First-principles data

adsorbed OH on the (100) surface of rhodium, supercell area of 1.16 nm² / rev-vdW-DF2 (remark: lies above a mixture of thinner and denser layers in rev-vdW-DF2) / mean energy of formation per adsorbate from H₂O(g) and H₂(g) at 5.2 per nm²: -0.50 eV / mean energy of formation per adsorbate from H₂O(g) and H₂(g) at 8.6 per nm²: -0.38 eV
reaction Ir(MeCp)(chd)* → Ir(chd)* + (MeCp)* on Ir(211) precovered with 7.7 CO per nm², 1.82 nm² cell, chd: 1,3-cyclohexadiene / rev-vdW-DF2 / Ir-C bond length in the transition state (breaking bond): 2.60 angstrom / transition-state imaginary-mode wavenumber with immobile slab atoms, sign dropped: 173 1/cm / net Bader charge of the adsorbate at the transition state: 0.04 e / zero-point energy correction to the forward activation energy: -0.04 eV
MgZn3Se4 [P-43m], Ba on Mg's site, an ordered alloy / HSE06 hybrid DFT (remark: this charge state isn't settled) / shortest Ba–Se bond length, q = +1: 2.94 angstrom / displacement of Ba from the lattice site in charge state +1: 0.66 angstrom / shortest Ba–Se bond length, q = 0: 2.97 angstrom / displacement of Ba from the lattice site in charge state 0: 0.10 angstrom
amorphous In-Ga-O with In:Ga = 1:5, metal with a share of the trapped electrons at an O vacancy holding one H (charge -1; with two electrons trapped on metals) / r²SCAN ΔSCF (remark: not checked against measurements; a learned potential made the glass; without the cell's charged background, about 0.2 eV higher per unit of positive charge; some sites may ionize in a larger cell; some sites aren't minima in HSE06; some sites include a lasting rearrangement of the glass; most sites are probably less stable than at charge +1) / Ga 2p BE shift vs. the defect-free film's Ga mean (average of 42 Ga sites): -0.61 eV / minimum Ga 2p core-level binding-energy shift over 42 Ga sites (relative to the Ga mean in the defect-free film): -1.51 eV / Ga 2p BE shift vs. the defect-free film's Ga mean (highest of 42 sites occupied by Ga): -0.16 eV / average Ga 2p chemical shift for gallium bonded to 3 O (25 sites, relative to the mean gallium binding energy in the defect-free film): -0.62 eV / ΔEB(Ga 2p) averaged over the 9 sites with a first coordination shell of 3 O and 1 H, measured from the mean Ga value in the film without defects: -0.64 eV / average Ga 2p chemical shift for gallium bonded to 4 O (6 sites, relative to the mean gallium binding energy in the defect-free film): -0.55 eV
NbN [P6̄m2, no. 187], interstitial Ti atom / optB86b-vdW on r²SCAN geometries (remark: not checked against measurements) / E_sol(Ti) vs. bulk Ti: 9.40 eV
a-InGaZnO (In:Ga:Zn = 3:2:1), Ga atom (bonded to 5 O at 1.85 to 2.07 Å), quenched sample no. 7, free of defects / LAK on r²SCAN geometries (remark: such values missed their lab check; a learned potential made the glass) / ⁷¹Ga quadrupolar coupling constant C_Q: -27.1 MHz
O vacancy with Mg in place of Hf beside it near the interface of amorphous HfO2 on amorphous In2O3, in the amorphous In₂O₃, 0.6 Å away from interface 1 / HISS (remark: one site in one model; a metastable level in HSE06; the glass itself may hold the carrier; the same calculation in HSE06 missed its lab check) / Fermi level above the amorphous In₂O₃ VBM at which charge states -1 and -2 have equal formation energy: 2.76 eV
N diffusion along the Σ19 (116)[1-10] symmetric tilt grain boundary in bcc Mo / RPBE (remark: the same calculation in r2SCAN missed its lab check) / substitutional N energy relative to the most stable N site there: 0.82 eV / energy of the N interstitial relative to the lowest-energy N configuration there: 0.00 eV
amorphous SiO2 with 4.1 F per nm², etch step (*O)3SiF + COF2(g) → (*O)2SiF2 + *OCOF (COF2 breaking the Si-O back bond), at the Si that starts bonded to F at 1.56, O at 1.61, O at 1.62 and O at 1.64 Å, whose 1.64 Å bond breaks, 1.45 nm² cell / HSE06-D3(BJ)//r²SCAN+rVV10 with a ωB97M-V cluster correction (remark: not checked against measurements; one patch of a glass that a learned potential made; one site of one small amorphous model; the surface is metastable, as it has a lower form) / E_ads of the reactant (negative if bound): -0.33 eV / reaction energy ΔEr (product relative to isolated reactants): -1.62 eV
clean W(110), O atom (bonded to H and O, and to W of the surface) of intact adsorbed H2O2, θ = 0.88 nm⁻² / r²SCAN ΔSCF on r²SCAN+rVV10 geometries (remark: not checked against measurements; at best metastable, as a reacted form is lower) / O 1s core-level shift relative to O bonded to H and O in gas-phase H₂O₂ (adsorbate-free surface's work function added): -2.85 eV / initial-state part of the O 1s shift (relative to O bonded to H and O in gaseous H2O2, after adding the adsorbate-free surface's work function): 2.09 eV / final-state (screening) part of the O 1s shift (relative to O bonded to H and O in gaseous H2O2, after adding the adsorbate-free surface's work function): -4.94 eV
aqueous oxidation of the Si-H bond of SiH-H on an edge of a ten-atom cage cut from silicon and capped with H, as on a (100) face (a cluster model of silicon) by H2O2 with F⁻, extra explicit H2O: 3, etchant: 1 M and preassociated, oxidation: multistep / ωB97M-V/C-PCM//B3LYP-D4 (remark: this method missed its lab check) / reactant-complex free energy at 25 °C, referenced to the free reactants: 33.0 kJ mol⁻¹ / relative Gibbs free energy of TS1 (Si-O bond forming and 2 H transfers, 25 °C, separated reactants set to zero): 74.8 kJ mol⁻¹ / ΔG(INT) vs. separated reactants (adduct, 25 °C): 66.3 kJ mol⁻¹ / ΔG(25 °C) for separated reactants → TS2 (Si–H and O–O cleavage with H–O formation and H transfer): 122.5 kJ mol⁻¹ / Gibbs free energy of the product complex relative to the separated reactants at 25 °C: -390.0 kJ mol⁻¹
amorphous Ga-Zn oxide (Ga:Zn = 1:2), Zn atom (bonded to 3 O; to 4 O without the defect; 2.74 Å from the defect) at an O vacancy (charge +2; the missing O was bonded to 1 Ga and 3 Zn; nearest metals Zn at 2.5 Å, Zn at 2.7 Å, Zn at 2.8 Å, Zn at 2.9 Å and Ga at 3.0 Å) / LAK on r²SCAN geometries (remark: such values missed their lab check; a learned potential made the glass; includes a lasting rearrangement of the glass; the sign means little, as η is near 1) / ⁶⁷Zn quadrupole coupling constant (C_Q): 50.3 MHz
zinc-blende GaP [F-43m], Cu on Ga's site, charge -1, spin 1/2, about C1 symmetry, nucleus: P with 4 Ga at 2.36 to 2.38 Å, 5.89 Å from the atom with the most spin, mean of 2 alike / HSE06 hybrid DFT (remark: the isotropic part lacks core polarization) / ³¹P principal hyperfine coupling constant (smallest in magnitude): 13.2 MHz / median-magnitude eigenvalue of A(³¹P): 13.7 MHz / ³¹P HFC Azz (principal value of largest magnitude): 43.8 MHz
hydroxylated bixbyite In2O3(111), with 3.4 bridging OH per nm², etch step *In + *OH + HF(g) → *In-F + H2O(g) (HF turning OH into H2O), 1.78 nm² cell / RPBE//r²SCAN+rVV10 (remark: not checked against measurements; includes a rearrangement after desorption) / desorption energy of the gas-phase product: 0.28 eV
antipolar o-HfO₂ (Pbca) with 12.5% of cation sites occupied by Y and 6.25% by W, zero stress, one Hf₂₆Y₄W₂O₆₄ special quasirandom structure (SQS) / r2SCAN meta-GGA (remark: not checked against measurements) / energy difference from the polar Pca2_1 phase, E − E(Pca2_1): -5.4 meV per formula unit
amorphous In-Ga-O with In:Ga = 2:1, O atom (bonded to 3 In; to 2 In and 1 Ga without the defect; 3.82 Å from the defect) at an O vacancy holding one H (charge -1; as H on metal; the missing O was bonded to 2 In and 2 Ga; nearest metals In at 1.6 Å, In at 2.0 Å, Ga at 2.2 Å, Ga at 3.0 Å and Ga at 3.3 Å) / LAK on r²SCAN geometries (remark: such values missed their lab check; a learned potential made the glass; it may ionize in a larger cell; metals trap two of the electrons, and in HSE06 such forms are almost never as stable as charge +1; includes a lasting rearrangement of the glass) / electric quadrupole coupling constant C_Q of the O-17 nucleus: -2.51 MHz